First-principles data

DFT (PBEsol) run on LaPtCuGa in R3m finished: mean atomic volume = 19.8 Å3/atom
SevenNet-l3i5 (machine-learned potential) run on AgAl5 in P-1 finished: mean atomic volume = 16.9 Å3/atom
Stillinger-Weber (force field) run on Cd5Hg3Se4Te4 in R3m finished: mean atomic volume = 30.8 Å3/atom
MACE-MPA-0 (machine-learned potential) run on Hf2Nb2N3 in I4/mmm finished: mean atomic volume = 12.7 Å3/atom